First-principles data

HSE06 predicts that Cu2O4SnZn (P2/c) has a net magnetic moment μ of 0.00 μ_B/atom.